At the rev-vdW-DF2 level, Mo(PF3)6 on CO-precovered Mo(110) (8.0 CO/nm²) (in-plane cell area 1.75 nm²) shows a longest Mo-P bond length within the adsorbate of 2.37 Å and a F-P bond length within the adsorbate of 1.58 Å.